[DFT (PBEsol)] O4Rb4Ru (C2/m) (remark: doubtful: the gap is so narrow that the bands may be inverted): CBM effective mass = 3.70 m_e
[DFT (PBEsol)] BeCdSe4Zn2 (R3m): CBM effective mass = 0.11 m_e
[DFT (PBEsol)] RbCdYF6 (P312): CBM effective mass = 0.65 m_e
[WC] F6GaSnTl (P3): CBM effective mass = 0.73 m_e
[AM05] MgTiF6 (Fm-3m) (remark: doubtful): CBM effective mass = 5.91 m_e
[TASK] CdAlPSe (R3m): CBM effective mass = 0.20 m_e
[DFT (LDA)] AlGa3Se4 (C2): CBM effective mass = 0.19 m_e
[DFT (r2SCAN)] Ca2O6ScTa (P4/mmm): CBM effective mass = 0.62 m_e
[DFT (PBEsol)] Be3MgSe3Te (Pmm2): CBM effective mass = 0.35 m_e
[DFT (PBEsol)] SrAl2S4 (I422): CBM effective mass = 0.45 m_e
[DFT (r2SCAN)] Cd2MgS6Zn3 (P1): CBM effective mass = 0.20 m_e
[DFT (PBEsol)] CsRbNa2TiTe4 (P2) (remark: doubtful): CBM effective mass = 1.72 m_e